Q: What does r²SCAN+SOC give for MgPdAuZn₅ in C2/m (remark: doubtful: it includes the strain energy of another functional's geometry)?
A: The enthalpy of mixing ΔH_mix from the Immm end members MgPd₂Zn₅ and MgAu₂Zn₅ is 6.463 meV/atom.